{"compound": "LaFeSi3", "space_group": "#107", "system": "-1.5% uniaxial strain along [110]", "method": "r2SCAN", "density of states within about 0.2 eV of the Fermi level [states/eV per atom]": 0.436, "energy relative to the unstrained cell [meV/atom]": 2.198, "uniaxial stress, positive in tension [GPa]": -2.845}